First-principles data

Li5PSe (space group No. 123)
functional: r2SCAN
effective mass of electrons: 0.47 m_0

Si3CS8 (space group No. 5)
functional: WC
effective mass of electrons: 0.98 m_0

pyrite-type SiN2, -2.4% uniaxial strain along [001]
functional: r2SCAN+rVV10
effective mass of electrons: 0.65 m_0

Zn2Be2STe3 (space group No. 25)
functional: LDA
effective mass of electrons: 0.18 m_0

CdZnSr4Ge4O2S12 (space group No. 81)
functional: r2SCAN+rVV10
effective mass of electrons: 0.29 m_0

Cd2Ag3PO6 (space group No. 12)
functional: HSE06
effective mass of electrons: 0.35 m_0

Zn3STe2 (space group No. 156), +0.5% uniaxial strain along [1-100]
functional: PBEsol+D3
effective mass of electrons: 0.12 m_0

Mn2Cd2SSe3 (space group No. 1)
functional: TPSS
effective mass of electrons: 0.20 m_0

Bi2CuAgO4 (space group P-6m2), on the lattice of Y2CuAgO4
functional: PBEsol
remark: doubtful: the gap is so narrow that the bands may be inverted
effective mass of electrons: 0.37 m_0

AlIrZrSr (space group No. 216)
functional: rSCAN
effective mass of electrons: 0.26 m_0

Li2RbBrCl2 (space group No. 71), +1.6% uniaxial strain along [010]
functional: LDA
effective mass of electrons: 0.38 m_0

MgAg2ZrSe4 (space group I-4), +3.6% biaxial strain in the (001) plane
functional: HSE06
effective mass of electrons: 0.72 m_0

Pb4Mg2Se5Te (space group P-3m1), +2.4% biaxial strain in the (11-20) plane, other dimensions held
functional: r2SCAN
effective mass of electrons: 0.28 m_0

C10H12N2O8S2 (space group No. 2), -1% biaxial strain in the (001) plane
functional: r2SCAN+D3(BJ)
remark: doubtful
effective mass of electrons: 4.48 m_0

TlYbSe2 (space group P63/mmc)
functional: PBEsol
effective mass of electrons: 0.32 m_0

SnZnAl2N4 (space group No. 6), on the lattice of Sc2ZnSnN4
functional: mBEEF
effective mass of electrons: 0.14 m_0